Calculations on KAuSe2 (space group P4/mbm) (-3% biaxial strain in the (100) plane) with optB88-vdW yield an energy relative to the unstrained structure of 10.05 meV atom⁻¹ and a ⟨σ∥⟩ (tension positive) of -2.016 GPa.
Calculations on zinc-blende Si0.5Ge0.5 (+1.2% biaxial strain in the (111) plane) with DFT (PBEsol) yield an energy relative to the unstrained structure of 3.612 meV atom⁻¹ and a ⟨σ∥⟩ (tension positive) of 2.225 GPa.
With DFT (LDA), we obtain for Sr2TeI2 (space group P-3m1) (+2% biaxial strain in the (0001) plane) an energy relative to the unstrained structure of 3.087 meV atom⁻¹ and a ⟨σ∥⟩ (tension positive) of 0.667 GPa.
With DFT (r2SCAN), we obtain for InGaAl2N4 (space group R-3m) (-1% biaxial strain in the (0001) plane) an energy relative to the unstrained structure of 3.903 meV atom⁻¹ and a ⟨σ∥⟩ (tension positive) of -6.349 GPa.
Calculations on ScGaAl2N4 (space group P3m1) (-0.5% uniaxial strain along [0001]) with DFT (PBEsol) yield an energy relative to the unstrained structure of 0.213 meV atom⁻¹ and a tension-positive uniaxial stress of -1.168 GPa.
Calculations on RaMgPH (space group P3m1) (+1% biaxial strain in the (0001) plane, other dimensions held) with DFT (r2SCAN) yield an energy relative to the unstrained structure of 1.889 meV atom⁻¹ and a ⟨σ∥⟩ (tension positive) of 1.282 GPa.
With DFT (PBEsol), we obtain for stannite-type Cu2CdSnTe4 (+0.75% uniaxial strain along [100]) an energy relative to the unstrained structure of 0.154 meV atom⁻¹ and a tension-positive uniaxial stress of 0.237 GPa.
With DFT (PBEsol), we obtain for TaIrGe (space group F-43m) (+2.4% biaxial strain in the (110) plane) an energy relative to the unstrained structure of 19.69 meV atom⁻¹ and a ⟨σ∥⟩ (tension positive) of 7.420 GPa.
With DFT (LDA), we obtain for Cs2MgI2Cl2 (space group I4/mmm) (-2.25% uniaxial strain along [100], other dimensions held) an energy relative to the unstrained structure of 2.408 meV atom⁻¹ and a tension-positive uniaxial stress of -1.040 GPa.
With SevenNet-0 (machine-learned potential), we obtain for Co2NiSi3P6 (space group C2) (-1.2% biaxial strain in the (010) plane) (remark: doubtful: it relaxed to a cell whose proportions differ from the given one's by over 8%) an energy relative to the unstrained structure of 1.734 meV atom⁻¹ and a ⟨σ∥⟩ (tension positive) of -1.381 GPa.
With SevenNet-0+D3(BJ) (machine-learned potential), we obtain for YTeH (space group P-6m2) (-3.6% uniaxial strain along [0001], other dimensions held) an energy relative to the unstrained structure of 11.70 meV atom⁻¹ and a tension-positive uniaxial stress of -5.664 GPa.
With PET-OMAD-S (machine-learned potential), we obtain for NbSiP (space group P4/nmm) (+4.5% shear strain between [001] and [110]) an energy relative to the unstrained structure of 8.076 meV atom⁻¹ and a shear stress τ of 3.833 GPa.
With PET-OMAD-S (machine-learned potential), we obtain for Al4NP3 (space group Amm2) (+1.5% biaxial strain in the (001) plane, other dimensions held) an energy relative to the unstrained structure of 5.086 meV atom⁻¹ and a ⟨σ∥⟩ (tension positive) of 3.015 GPa.
With r2SCAN-L, we obtain for Al4NAs3 (space group Amm2) (+2% biaxial strain in the (010) plane) an energy relative to the unstrained structure of 7.195 meV atom⁻¹ and a ⟨σ∥⟩ (tension positive) of 3.067 GPa.
Calculations on LiO (space group P-62m) (+3% uniaxial strain along [1-100], other dimensions held) with DFT (r2SCAN) yield an energy relative to the unstrained structure of 3.430 meV atom⁻¹ and a tension-positive uniaxial stress of 5.299 GPa.
With DFT (PBEsol), we obtain for FeSi-type RuSi (space group P213) (+3% uniaxial strain along [001]) an energy relative to the unstrained structure of 6.491 meV atom⁻¹ and a tension-positive uniaxial stress of 5.326 GPa.
With DFT (r2SCAN), we obtain for LiNbO2 (space group P63/mmc) (-2% biaxial strain in the (10-10) plane) an energy relative to the unstrained structure of 9.251 meV atom⁻¹ and a ⟨σ∥⟩ (tension positive) of -8.098 GPa.
With DFT (PBEsol), we obtain for GaAl2BP4 (space group P3m1) (+0.5% biaxial strain in the (0001) plane) an energy relative to the unstrained structure of 0.518 meV atom⁻¹ and a ⟨σ∥⟩ (tension positive) of 0.995 GPa.
Calculations on ZnGa4P4S (space group R3m) (+0.5% biaxial strain in the (11-20) plane) with vdW-DF2 yield an energy relative to the unstrained structure of 0.393 meV atom⁻¹ and a ⟨σ∥⟩ (tension positive) of 0.672 GPa.
Calculations on PbSnS2 (space group R-3m) (+1.5% biaxial strain in the (0001) plane, other dimensions held) with CHGNet 0.3.0 (machine-learned potential) yield an energy relative to the unstrained structure of 3.533 meV atom⁻¹ and a ⟨σ∥⟩ (tension positive) of 1.406 GPa.
With PET-OMat-S (machine-learned potential), we obtain for B3 AlAs (+1.5% biaxial strain in the (110) plane) an energy relative to the unstrained structure of 4.758 meV atom⁻¹ and a ⟨σ∥⟩ (tension positive) of 2.117 GPa.
Calculations on CdS (space group P42/mnm) (-3.6% uniaxial strain along [110]) with Stillinger-Weber (force field) yield an energy relative to the unstrained structure of 13.23 meV atom⁻¹ and a tension-positive uniaxial stress of -4.402 GPa.
Calculations on α-PbO2-type SnO2 (space group Pbcn) (+3.6% shear strain between [010] and [100]) with rev-vdW-DF2 yield an energy relative to the unstrained structure of 5.086 meV atom⁻¹ and a shear stress τ of 3.597 GPa.
Calculations on InGaAlAs3 (space group P3m1) (-1.5% uniaxial strain along [0001]) with DFT (PBEsol) yield an energy relative to the unstrained structure of 1.996 meV atom⁻¹ and a tension-positive uniaxial stress of -1.717 GPa.
Calculations on TeS2 (space group P-3m1) (+3% biaxial strain in the (0001) plane) with r2SCAN+D3(BJ) yield an energy relative to the unstrained structure of 15.05 meV atom⁻¹ and a ⟨σ∥⟩ (tension positive) of 3.198 GPa.
With BEEF-vdW, we obtain for zinc-blende GaN (space group F-43m) (+3% biaxial strain in the (110) plane, other dimensions held) an energy relative to the unstrained structure of 25.36 meV atom⁻¹ and a ⟨σ∥⟩ (tension positive) of 10.88 GPa.
Calculations on Ga2Al3P3As2 (space group R3m) (+1% biaxial strain in the (0001) plane, other dimensions held) with DFT (PBEsol) yield an energy relative to the unstrained structure of 2.576 meV atom⁻¹ and a ⟨σ∥⟩ (tension positive) of 1.898 GPa.
Calculations on YAgSe2 (space group C2/m) (+1% biaxial strain in the (010) plane, other dimensions held) with SevenNet-l3i5 (machine-learned potential) yield an energy relative to the unstrained structure of 1.509 meV atom⁻¹ and a ⟨σ∥⟩ (tension positive) of 0.892 GPa.
Calculations on Ba2HfS2Se2 (space group I4/mmm) (+2.4% biaxial strain in the (001) plane, other dimensions held) with PET-OMat-S (machine-learned potential) yield an energy relative to the unstrained structure of 13.65 meV atom⁻¹ and a ⟨σ∥⟩ (tension positive) of 2.918 GPa.
With r2SCAN+SOC, we obtain for Rb3TlCl4 (space group I4/mmm) (+3% biaxial strain in the (100) plane) an energy relative to the unstrained structure of 8.092 meV atom⁻¹ and a ⟨σ∥⟩ (tension positive) of 1.118 GPa.
Calculations on Zr4RuCu (space group Cmmm) (+1% biaxial strain in the (100) plane, other dimensions held) with PET-OMAD-S (machine-learned potential) yield an energy relative to the unstrained structure of 3.145 meV atom⁻¹ and a ⟨σ∥⟩ (tension positive) of 2.611 GPa.
Calculations on MgHgSn2P4 (space group I-4) (+1.6% uniaxial strain along [001]) with MACE-MPA-0 (machine-learned potential) yield an energy relative to the unstrained structure of 0.751 meV atom⁻¹ and a tension-positive uniaxial stress of 0.579 GPa.